First-principles data

an extra In atom in amorphous Zr2Al2O7, mean over cells' lowest sites by r²SCAN (remark: not checked against measurements; a learned potential made the glass; charge or spin leaves the guest in some cells) → (0/+) thermodynamic transition level above the valence band edge 3.59 eV
α-quartz silicon dioxide, O-site vacancy neighboring C at the Si position (V$_{O}$–C$_{Si}$), total magnetic moment 0 μB for q = +2 and 1 μB for q = +1, metastable configuration at q = +1 by DD-r2SCAN (remark: one charge is never the lowest (negative U); an unsure charge correction) → (+/2+) thermodynamic transition level above the valence band edge 6.03 eV, (+/2+) thermodynamic transition level below the conduction band edge 4.55 eV
PZT 50/50 (R3m), Rh at the Ti position (Rh$_{Ti}$) by DD-RSH-CAM (remark: less sure for a partly filled d or f shell) → (3+/4+) thermodynamic transition level above the valence band edge 0.37 eV, (3+/4+) thermodynamic transition level below the conduction band edge 4.05 eV, (+/3+) thermodynamic transition level above the valence band edge 0.51 eV, (+/3+) thermodynamic transition level below the conduction band edge 3.91 eV
HfZrO4 (P-1), interstitial Pt, an ordered alloy by r2SCAN with HSE06 band edges (remark: a lower state may be missing; spin-orbit coupling matters here, and is left out; less sure for a partly filled d or f shell; the host's gap may be too narrow) → (0/2+) thermodynamic transition level above the valence band edge 3.27 eV, (0/2+) thermodynamic transition level below the conduction band edge 2.11 eV, (2−/0) thermodynamic transition level above the valence band edge 4.18 eV, (2−/0) thermodynamic transition level below the conduction band edge 1.19 eV
monoclinic gallia, Fe at the Ga position neighboring C at the O position (Fe$_{Ga}$–C$_{O}$), charge-state-specific ground-state geometry by HSE (remark: the pair may not be bound; not checked against measurements) → (0/+) thermodynamic transition level above the valence band edge 2.69 eV, pressure coefficient of the energy separation from the VBM up to the (+1/0) level 6 meV/GPa, rate of change with pressure of E$_{C}$ − E$_{T}$ for the (+1/0) level 40 meV/GPa
Y atom dissolved interstitially in amorphous SiOCN with 11% H content, cell average, taking the minimum-energy configuration from each cell by HSE06 on r2SCAN geometries (remark: not checked against measurements; the glass is a bond-switching model) → (+/3+) thermodynamic transition level above the valence band edge 1.67 eV
zircon-type hafnium orthosilicate, Se at the O position (Se$_{O}$) by DD-RSH-CAM (remark: an unsure finite-size correction) → (4+/6+) thermodynamic transition level above the valence band edge 2.43 eV, (4+/6+) thermodynamic transition level below the conduction band edge 6.46 eV
α-Al2O3 (R-3c), C on O's site next to N on O's site, in its lowest form at each charge by DD-r2SCAN (remark: the spin is unsure; not checked against measurements) → (0/+) thermodynamic transition level above the valence band edge 4.61 eV, pressure coefficient of the energy separation from the VBM up to the (+1/0) level -3 meV/GPa, rate of change with pressure of E$_{C}$ − E$_{T}$ for the (+1/0) level 53 meV/GPa
m-hafnium dioxide, Cu interstitial defect neighboring Ca at the Hf position (Cu$_{i}$–Ca$_{Hf}$), charge-state-specific ground-state geometry by r²SCAN (remark: not checked against measurements) → acceptor ionization energy (−/0) 2.29 eV, pressure coefficient of the energy separation from the VBM up to the (0/-1) level 8 meV/GPa, rate of change with pressure of E$_{C}$ − E$_{T}$ for the (0/-1) level -3 meV/GPa
an extra Ti atom in organosilicate glass (SiCOH) with CH2 as a quarter of its bridges, mean over cells' lowest sites by PBEsol on r2SCAN geometries (remark: not checked against measurements; the glass is a bond-switching model; inside a band) → (2+/3+) thermodynamic transition level above the valence band edge -0.16 eV
cubic indium sesquioxide, interstitial O neighboring Sn at the In position (O$_{i}$–Sn$_{In}$), charge-state-specific ground-state geometry by HSE (remark: the pair may not be bound; not checked against measurements) → (+/2+) thermodynamic transition level above the valence band edge 0.41 eV, pressure coefficient of the energy separation from the VBM up to the (+2/+1) level -19 meV/GPa, rate of change with pressure of E$_{C}$ − E$_{T}$ for the (+2/+1) level 56 meV/GPa
wurtzite beryllia, Ta interstitial defect (Ta$_{i}$) by DD-RSH-CAM (remark: a lower state may be missing; not converged with the cell's size; spin-orbit coupling matters here, and is left out; less sure for a partly filled d or f shell; the host's gap may be too wide; this method missed its lab check) → (2−/−) thermodynamic transition level above the valence band edge 9.12 eV, (2−/−) thermodynamic transition level below the conduction band edge 2.55 eV, (3−/2−) thermodynamic transition level above the valence band edge 9.91 eV, (3−/2−) thermodynamic transition level below the conduction band edge 1.75 eV, (5−/3−) thermodynamic transition level above the valence band edge 10.61 eV, (5−/3−) thermodynamic transition level below the conduction band edge 1.05 eV